First-principles data

Be₄SiN₄ (space group I2₁3) by r2SCAN meta-GGA -> formation energy per atom -1.3 eV per atom
Cr₃FeMn₄F₂₀ (space group P1̄) by r²SCAN+U -> net magnetization 0.9 μB/atom
Fe2OF4 (space group P2/m) by PBE+U -> calculated energy band gap 2.6 eV
LiOH (space group Ama2) by r²SCAN+rVV10 -> net magnetization 0.0 μB/atom
AlSrLiF₆ (LiSAF) by HSE06 hybrid DFT -> calculated energy band gap 9.8 eV; vs lab value: optical gap = 10.4 eV (optical absorption edge)
ErPd2Sn (space group Fm-3m) by r2SCAN meta-GGA -> negative of the reaction energy for O₂ uptake 10.41 eV per molecule, first-step gravimetric O₂ capacity 4.3 %
Sn₃Hg (space group R3̄m) by r²SCAN+rVV10 -> V/N 26 Å3/atom
FeS2O6F2 (space group P1) by PBEsol+U+V (U and V by linear response) -> DFT+U+V bandgap E_g (PBEsol functional) 5.36 eV
Ta5Ge4 (space group I4/m) by r2SCAN meta-GGA -> formation energy per atom -0.1 eV per atom
GdCs₅S₄ (space group P4̄2₁c) by GGA-PBE -> V/N 51 Å3/atom
Pb₃In₃Y₂ (space group Pmmm) by r2SCAN meta-GGA -> V/N 27 Å3/atom
CuKH₂ (space group I4/mcm) by r2SCAN meta-GGA -> formation energy per atom -0.1 eV per atom
FeK₃O₄ (space group Pnma), double counting: following, kelvin: 600 by PBEsol+DMFT at 600 K, paramagnetic -> DMFT bandgap E_g in the PM phase 0.0 eV, maximum single-axis long-lived local moment of the paramagnetic phase from DMFT 2.7 μ_B, largest instantaneous local magnetic moment along one axis from DMFT 2.96 μ_B
NiLa₃Sb₆ (space group C2/m) by r2SCAN meta-GGA -> V/N 29 Å3/atom
O3-CoNaO₂ by r²SCAN+U -> formation energy per atom -1.5 eV per atom
Cr₂Li₃O₅ (space group C2/m) by r²SCAN+U (remark: the magnetic order is undecided) -> net magnetization 0.5 μB/atom
CrSF (space group Pmmn) by r²SCAN+rVV10 -> calculated energy band gap 1.0 eV
CaNi2B6 (space group Immm), no spin by GGA-PBE -> calculated energy band gap 0.0 eV
ZnPd₈ (space group I4/mmm) by r2SCAN meta-GGA -> V/N 15 Å3/atom
CoZnNa₂O₄ (space group Pc) by r2SCAN meta-GGA -> formation energy per atom -1.5 eV per atom
B₂O₃ (space group C2) by GGA-PBE -> density ρ 0.81 g/cm3, energy above the lowest-energy combination of other phases -1444 meV atom⁻¹, cohesive energy of the solid 6.75 eV per atom; vs lab value: B2O3 (amorphous): density = 1.844 g/cm³ (298 K, glass, 18-25 C); B2O3 (phase not stated): cohesive energy = 3145.7 kJ/mol (298 K, enthalpy of atomisation at 298.15 K)
OsTiFeO₆ (space group P312) by r²SCAN with spin-orbit coupling, self-consistent -> MCA constant K from self-consistent r2SCAN calculations 16.86 MJ/m³, magnetocrystalline anisotropy energy (MAE) per magnetic atom from self-consistent r²SCAN calculations 4.970 meV
Na₂RbCsH₄ (space group P4mm) by HSE06 hybrid DFT -> calculated smallest direct gap 3.99 eV
Tl2Mn3Se4 (space group P42/mcm) by r2SCAN meta-GGA -> net magnetization 0.0 μB/atom
MnUN2 (space group Pmmn) by r2SCAN meta-GGA -> formation energy per atom -1.1 eV per atom
TiCu₄Se₄ (space group I4̄2m) by r²SCAN+rVV10 -> net magnetization 0.0 μB/atom
BaMnO2 (space group Cmce) by r²SCAN+U -> density ρ 5.59 g/cm3
CdAl2S4 (space group R3m) by GGA-PBE -> net magnetization 0.0 μB/atom
CsCl-type CuZr by r2SCAN meta-GGA -> maximum local moment m_max 0.41 μ_B, magnetization 0.26 T, spin polarization ratio at the Fermi energy (absolute value) 3 %, lowest energy among non-FM spin configurations, referenced to FM 13 meV per magnetic atom
Ni₄UB₂ (space group P4₂/mnm) by r2SCAN meta-GGA -> density ρ 10.80 g/cm3, cohesive energy of the solid 5.52 eV per atom, DOS at E_F 0.78 per eV per atom
GaI₃ (space group P6₃/mmc) by HSE06+D3 -> net magnetization 0.0 μB/atom
PdSrSi₃ (space group I4mm) by r²SCANh -> net magnetization 0.0 μB/atom